First-principles data

At the r2SCAN meta-GGA level, CaZn8 (I4/mmm) shows a zz component of the Ca electric-field-gradient tensor in its principal axis system of -1.11 ×10²¹ V/m², an asymmetry parameter η of the Ca EFG tensor of 0.00, a modulus of the calcium nuclear quadrupole coupling e²Qq/h of 1.09 MHz and a highest-frequency Ca NQR line of 0.234 MHz.
At the r²SCAN+rVV10 level, C14H16NiO2P2Se4 (P-1, No. 2) shows a zz component of the Ni electric-field-gradient tensor in its principal axis system of -18.6 ×10²¹ V/m², an asymmetry parameter η of the Ni EFG tensor of 0.04, a modulus of the nickel nuclear quadrupole coupling e²Qq/h of 73.0 MHz, a highest-frequency Ni NQR line of 36.5 MHz, a zz component of the P electric-field-gradient tensor in its principal axis system of 4.92 ×10²¹ V/m² and an asymmetry parameter η of the P EFG tensor of 0.88.
According to r²SCAN+rVV10, C22H24O4S2 (P-1, No. 2) has a zz component of the S electric-field-gradient tensor in its principal axis system of -27.2 ×10²¹ V/m², an asymmetry parameter η of the S EFG tensor of 0.61, a modulus of the sulfur nuclear quadrupole coupling e²Qq/h of 45.6 MHz and a highest-frequency S NQR line of 24.2 MHz.
According to r²SCAN+U, EuCu3Mn4O12 (Im-3, No. 204) has a zz component of the Cu electric-field-gradient tensor in its principal axis system of -9.90 ×10²¹ V/m², an asymmetry parameter η of the Cu EFG tensor of 0.19, a modulus of the copper nuclear quadrupole coupling e²Qq/h of 52.6 MHz, a highest-frequency Cu NQR line of 26.5 MHz, a zz component of the Mn electric-field-gradient tensor in its principal axis system of -1.11 ×10²¹ V/m² and an asymmetry parameter η of the Mn EFG tensor of 0.24.
At the r²SCAN+rVV10 level, Rb2LiGaSb2 (Ibam) shows a zz component of the Rb electric-field-gradient tensor in its principal axis system of -1.81 ×10²¹ V/m², an asymmetry parameter η of the Rb EFG tensor of 0.39, a modulus of the rubidium nuclear quadrupole coupling e²Qq/h of 5.86 MHz, a highest-frequency Rb NQR line of 3.00 MHz, a zz component of the Li electric-field-gradient tensor in its principal axis system of 0.085 ×10²¹ V/m² and an asymmetry parameter η of the Li EFG tensor of 0.87.
At the r2SCAN meta-GGA level, Ti3NbRu4 (Pmmm, No. 47) shows a zz component of the Nb electric-field-gradient tensor in its principal axis system of -1.20 ×10²¹ V/m², an asymmetry parameter η of the Nb EFG tensor of 0.44, a modulus of the niobium nuclear quadrupole coupling e²Qq/h of 9.32 MHz and a highest-frequency Nb NQR line of 1.53 MHz.
At the r2SCAN meta-GGA level, RbK2GeF8 (P2/m) shows a zz component of the Rb electric-field-gradient tensor in its principal axis system of 5.57 ×10²¹ V/m², an asymmetry parameter η of the Rb EFG tensor of 0.64, a modulus of the rubidium nuclear quadrupole coupling e²Qq/h of 18.0 MHz, a highest-frequency Rb NQR line of 9.58 MHz, a zz component of the K electric-field-gradient tensor in its principal axis system of -0.89 ×10²¹ V/m² and an asymmetry parameter η of the K EFG tensor of 0.32.
At the r2SCAN meta-GGA level, Y2FeAl3 (P63/mmc) shows a zz component of the Y electric-field-gradient tensor in its principal axis system of 4.66 ×10²¹ V/m², an asymmetry parameter η of the Y EFG tensor of 0.03, a zz component of the Fe electric-field-gradient tensor in its principal axis system of -2.74 ×10²¹ V/m², an asymmetry parameter η of the Fe EFG tensor of 0.07, a zz component of the Al electric-field-gradient tensor in its principal axis system of -1.72 ×10²¹ V/m² and an asymmetry parameter η of the Al EFG tensor of 0.60.
According to r2SCAN meta-GGA, BaSrMgF6 (P-31c, No. 163) has a zz component of the Ba electric-field-gradient tensor in its principal axis system of 0.67 ×10²¹ V/m², an asymmetry parameter η of the Ba EFG tensor of 0.00, a modulus of the barium nuclear quadrupole coupling e²Qq/h of 3.82 MHz, a highest-frequency Ba NQR line of 1.91 MHz, a zz component of the Sr electric-field-gradient tensor in its principal axis system of 8.20 ×10²¹ V/m² and an asymmetry parameter η of the Sr EFG tensor of 0.00.
At the r2SCAN meta-GGA level, SrPd3Ga4 (P4/mmm, No. 123) shows a zz component of the Sr electric-field-gradient tensor in its principal axis system of 3.54 ×10²¹ V/m², an asymmetry parameter η of the Sr EFG tensor of 0.00, a modulus of the strontium nuclear quadrupole coupling e²Qq/h of 26.1 MHz, a highest-frequency Sr NQR line of 4.35 MHz, a zz component of the Ga electric-field-gradient tensor in its principal axis system of -2.62 ×10²¹ V/m² and an asymmetry parameter η of the Ga EFG tensor of 0.37.
At the r²SCAN+rVV10 level, Cs2Hg6S7 (P42nm, No. 102) shows a zz component of the Cs electric-field-gradient tensor in its principal axis system of 3.33 ×10²¹ V/m², an asymmetry parameter η of the Cs EFG tensor of 0.01, a modulus of the cesium nuclear quadrupole coupling e²Qq/h of 0.276 MHz and a highest-frequency Cs NQR line of 0.059 MHz.
At the r2SCAN meta-GGA level, Pd8Ga2Al (Immm, No. 71) shows a zz component of the Ga electric-field-gradient tensor in its principal axis system of 1.34 ×10²¹ V/m², an asymmetry parameter η of the Ga EFG tensor of 0.16, a modulus of the gallium nuclear quadrupole coupling e²Qq/h of 5.55 MHz, a highest-frequency Ga NQR line of 2.79 MHz, a zz component of the Al electric-field-gradient tensor in its principal axis system of 0.76 ×10²¹ V/m² and an asymmetry parameter η of the Al EFG tensor of 0.34.
According to r2SCAN meta-GGA, NiZnGa (Pmmm, No. 47) has a zz component of the Ni electric-field-gradient tensor in its principal axis system of 2.33 ×10²¹ V/m², an asymmetry parameter η of the Ni EFG tensor of 1, a modulus of the nickel nuclear quadrupole coupling e²Qq/h of 9.11 MHz, a highest-frequency Ni NQR line of 5.26 MHz, a zz component of the Zn electric-field-gradient tensor in its principal axis system of 10.7 ×10²¹ V/m² and an asymmetry parameter η of the Zn EFG tensor of 0.42.
According to r2SCAN meta-GGA, LaY3Co (C2/m) has a zz component of the La electric-field-gradient tensor in its principal axis system of 19.8 ×10²¹ V/m², an asymmetry parameter η of the La EFG tensor of 0.12, a modulus of the lanthanum nuclear quadrupole coupling e²Qq/h of 98.6 MHz, a highest-frequency La NQR line of 21.1 MHz, a zz component of the Co electric-field-gradient tensor in its principal axis system of -12.3 ×10²¹ V/m² and an asymmetry parameter η of the Co EFG tensor of 0.79.
According to r2SCAN meta-GGA, LaTiGe (I4/mmm, No. 139) has a zz component of the La electric-field-gradient tensor in its principal axis system of 1.58 ×10²¹ V/m², an asymmetry parameter η of the La EFG tensor of 0.00, a modulus of the lanthanum nuclear quadrupole coupling e²Qq/h of 7.86 MHz, a highest-frequency La NQR line of 1.68 MHz, a zz component of the Ti electric-field-gradient tensor in its principal axis system of 0.91 ×10²¹ V/m² and an asymmetry parameter η of the Ti EFG tensor of 0.39.
According to r²SCAN+rVV10, Rb2PbCe2S6 (C2/m, No. 12) has a zz component of the Ce electric-field-gradient tensor in its principal axis system of 6.04 ×10²¹ V/m² and an asymmetry parameter η of the Ce EFG tensor of 0.14.
At the r2SCAN meta-GGA level, NiPt12Cu3 (P4/mmm) shows a zz component of the Ni electric-field-gradient tensor in its principal axis system of 5.97 ×10²¹ V/m², an asymmetry parameter η of the Ni EFG tensor of 0.00, a modulus of the nickel nuclear quadrupole coupling e²Qq/h of 23.4 MHz and a highest-frequency Ni NQR line of 11.7 MHz.
At the r²SCAN+rVV10 level, Ba4Ag4Si2Te9 (Pbam, No. 55) shows a zz component of the Ba electric-field-gradient tensor in its principal axis system of 2.50 ×10²¹ V/m², an asymmetry parameter η of the Ba EFG tensor of 0.82, a modulus of the barium nuclear quadrupole coupling e²Qq/h of 14.3 MHz, a highest-frequency Ba NQR line of 7.88 MHz, a zz component of the Si electric-field-gradient tensor in its principal axis system of -2.71 ×10²¹ V/m² and an asymmetry parameter η of the Si EFG tensor of 0.43.
According to r²SCAN+rVV10, SrSeS2 (C2/c) has a zz component of the S electric-field-gradient tensor in its principal axis system of 25.4 ×10²¹ V/m², an asymmetry parameter η of the S EFG tensor of 0.12, a modulus of the sulfur nuclear quadrupole coupling e²Qq/h of 42.6 MHz and a highest-frequency S NQR line of 21.3 MHz.
According to r²SCAN+rVV10, C12H21ClO3Sn2 (P-1, No. 2) has a zz component of the Cl electric-field-gradient tensor in its principal axis system of -7.30 ×10²¹ V/m², an asymmetry parameter η of the Cl EFG tensor of 0.24, a modulus of the chlorine nuclear quadrupole coupling e²Qq/h of 14.4 MHz and a highest-frequency Cl NQR line of 7.28 MHz.
According to r2SCAN meta-GGA, SrRh6GeAs3 (P-6m2, No. 187) has a zz component of the Sr electric-field-gradient tensor in its principal axis system of -1.88 ×10²¹ V/m², an asymmetry parameter η of the Sr EFG tensor of 0.00, a modulus of the strontium nuclear quadrupole coupling e²Qq/h of 13.9 MHz, a highest-frequency Sr NQR line of 2.31 MHz, a zz component of the Ge electric-field-gradient tensor in its principal axis system of -1.05 ×10²¹ V/m² and an asymmetry parameter η of the Ge EFG tensor of 0.00.
At the r2SCAN meta-GGA level, YRu2Ga2B (P4/mmm, No. 123) shows a zz component of the Ga electric-field-gradient tensor in its principal axis system of -2.08 ×10²¹ V/m², an asymmetry parameter η of the Ga EFG tensor of 0.00, a modulus of the gallium nuclear quadrupole coupling e²Qq/h of 8.61 MHz, a highest-frequency Ga NQR line of 4.31 MHz, a zz component of the B electric-field-gradient tensor in its principal axis system of 1.59 ×10²¹ V/m² and an asymmetry parameter η of the B EFG tensor of 0.00.
According to r²SCAN+U, CoMnGaO4 (P4122, No. 91) has a zz component of the Co electric-field-gradient tensor in its principal axis system of -1.67 ×10²¹ V/m², an asymmetry parameter η of the Co EFG tensor of 0.49, a modulus of the cobalt nuclear quadrupole coupling e²Qq/h of 17.0 MHz, a highest-frequency Co NQR line of 3.55 MHz, a zz component of the Mn electric-field-gradient tensor in its principal axis system of -4.50 ×10²¹ V/m² and an asymmetry parameter η of the Mn EFG tensor of 0.59.
According to r2SCAN meta-GGA, Cr3Fe (Cmmm, No. 65) has a zz component of the Fe electric-field-gradient tensor in its principal axis system of -3.85 ×10²¹ V/m² and an asymmetry parameter η of the Fe EFG tensor of 0.20.